Relaxed structures from a DFT study of Ge on Ga's site next to interstitial O in Ga2O3 (C2/m); on the Ga site with 4 O at a mean 1.84 Å

They can include metastable forms, forms that only their symmetry keeps from distorting, and reference structures, such as a clean host or a free molecule. Many lattices were held, and may come from another functional. Learned potentials proposed many of the starting structures, and made any amorphous part.

A supercell with the defect (67 Ga, 1 Ge and 103 O atoms, net moment 1 μB), relaxed in HSE06:
171
Lattice="-3.3507 -4.5598 -11.2842 -1.3888 -12.1593 5.641 -10.8679 6.0797 -5.6454" pbc="T T T"
Ga -13.491 1.522 -15.263
O -13.064 -4.548 -13.489
O -13.067 -1.514 -13.494
O -13.05 1.547 -13.478
Ga -10.15 -3.028 -12.964
Ga -10.169 0.028 -12.953
O -9.172 -4.557 -12.692
O -9.181 -1.503 -12.661
Ga -13.387 -6.067 -12.321
Ga -13.409 -3.032 -12.337
Ga -13.403 -0.001 -12.334
O -11.501 -6.069 -11.685
O -11.5 -3.019 -11.675
O -11.518 -0.004 -11.65
O -5.372 -4.55 -11.639
O -13.532 -7.584 -10.867
O -7.427 -6.071 -10.92
O -13.545 -4.552 -10.915
O -7.41 -3.012 -10.923
O -13.567 -1.522 -10.927
Ga -11.6 -4.485 -10.321
Ga -11.645 -7.623 -10.248
Ga -5.547 -6.074 -10.228
Ga -5.527 -3.033 -10.239
Ga -11.667 -1.497 -10.243
Ga -11.678 1.519 -10.22
O -9.728 -7.597 -9.968
O -9.691 -4.508 -9.994
O -3.633 -6.066 -9.899
O -9.753 -1.505 -9.916
O -9.769 1.519 -9.886
Ga -8.802 -9.14 -9.633
Ga -8.79 -6.062 -9.637
Ga -8.741 -3.007 -9.625
Ga -8.771 0.011 -9.616
O -11.766 -9.239 -9.199
O -11.722 -5.947 -9.155
O -12.006 -12.185 -9.092
O -5.893 -7.594 -9.07
O -5.895 -4.549 -9.08
O -11.995 -3.023 -9.101
O -5.874 -1.515 -9.074
O -12.021 0 -9.075
O -12.044 3.022 -9.033
O -12.848 -7.572 -7.969
O -8.35 -9.114 -7.857
O -8.332 -6.073 -7.862
O -8.335 -12.151 -7.839
O -8.38 -3.069 -7.832
O -8.327 -0.015 -7.839
Ga -11.693 -9.067 -7.353
Ge -11.713 -6.198 -7.379
Ga -5.414 -13.674 -7.298
Ga -5.44 -10.642 -7.298
Ga -5.431 -7.601 -7.302
Ga -5.467 -4.577 -7.303
Ga -11.579 -3.089 -7.322
Ga -5.431 -1.519 -7.296
Ga -11.564 -0.027 -7.301
Ga -11.563 3.023 -7.274
O -4.436 -12.152 -7
O -10.628 -10.584 -7.001
O -4.451 -9.122 -7.007
O -10.578 -7.544 -6.998
O -4.448 -6.079 -7.017
O -10.697 -4.698 -7.027
O -4.502 -3.067 -6.954
O -10.594 -1.562 -7.013
O -10.581 1.496 -7.001
O -10.58 4.55 -7.009
Ga -8.656 -13.67 -6.684
Ga -8.71 -10.621 -6.694
Ga -8.665 -7.594 -6.705
Ga -8.711 -4.594 -6.685
Ga -8.685 -1.535 -6.684
Ga -8.676 1.512 -6.69
Ga -2.595 -3.08 -6.597
O -6.758 -13.664 -6.004
O -6.786 -10.629 -6.01
O -6.781 -7.599 -6.016
O -12.895 -6 -5.993
O -6.802 -4.577 -6.01
O -6.794 -1.537 -6.01
O -6.797 1.525 -6.002
O -12.949 -9.169 -5.923
O -8.829 -12.147 -5.279
O -8.84 -9.107 -5.288
O -8.843 -6.083 -5.285
O -2.731 -4.582 -5.257
O -8.861 -3.067 -5.292
O -8.841 -0.011 -5.28
O -8.836 3.04 -5.282
O -2.703 -1.499 -5.22
Ga -6.936 -12.149 -4.603
Ga -6.943 -9.12 -4.611
Ga -6.95 -6.084 -4.605
Ga -6.949 -3.051 -4.62
Ga -6.954 -0.015 -4.602
Ga -6.944 3.018 -4.592
Ga -13.09 -7.63 -4.538
O -5.006 -15.2 -4.272
O -5.02 -12.144 -4.273
O -5.026 -9.12 -4.265
O -11.177 -7.605 -4.276
O -5.039 -6.089 -4.272
O -11.151 -4.548 -4.258
O -5.039 -3.045 -4.251
O -11.154 -1.515 -4.264
O -5.044 -0.014 -4.251
O -11.161 1.526 -4.264
Ga -4.042 -13.669 -3.973
Ga -4.025 -10.63 -3.98
Ga -10.174 -9.118 -3.989
Ga -4.037 -7.599 -3.984
Ga -10.187 -6.084 -3.993
Ga -4.063 -4.57 -3.956
Ga -10.167 -3.032 -3.964
Ga -10.173 0.008 -3.975
Ga -10.172 3.046 -3.983
Ga -4.061 -1.529 -3.938
O -7.288 -7.604 -3.45
O -7.29 -4.562 -3.459
O -7.301 -1.536 -3.454
O -7.294 -10.632 -3.445
O -7.29 1.505 -3.442
O -3.574 -10.662 -2.195
O -9.72 -9.128 -2.211
O -3.572 -7.601 -2.212
O -9.725 -6.097 -2.223
O -3.574 -4.561 -2.195
O -9.728 -3.032 -2.19
O -3.563 -1.519 -2.185
O -3.575 1.522 -2.197
O -3.972 -13.669 -2.113
Ga -6.863 -10.611 -1.669
Ga -6.807 -7.593 -1.685
Ga -6.807 -4.551 -1.696
Ga -6.815 -1.519 -1.688
O -5.831 -9.118 -1.383
O -5.82 -6.075 -1.411
O -11.949 -4.557 -1.362
O -5.818 -3.034 -1.403
O -5.905 -12.123 -1.315
Ga -3.917 -9.112 -1.052
Ga -10.059 -7.608 -1.057
Ga -10.03 -4.575 -1.057
Ga -4.009 -12.113 -0.96
Ga -3.918 -6.079 -1.041
Ga -3.919 -3.041 -1.029
Ga -3.916 0.002 -1.032
O -2.034 -9.125 -0.364
O -8.153 -7.617 -0.391
O -2.031 -6.087 -0.357
O -8.156 -4.562 -0.436
O -2.031 -3.042 -0.339
O -4.101 -10.639 0.385
O -4.068 -7.624 0.354
O -10.203 -6.089 0.35
O -4.084 -4.565 0.365
Ga -2.189 -7.596 1.043
Ga -8.261 -6.15 0.978
Ga -2.185 -10.624 1.062
Ga -2.207 -4.558 1.06
O -6.344 -6.138 1.294
O -6.414 -9.139 1.367
Ga -5.446 -10.657 1.681
Ga -5.393 -7.639 1.663
O -2.525 -12.153 2.216
O -2.535 -9.111 2.214
O -2.542 -6.083 2.211
Ga -2.071 -12.157 3.993
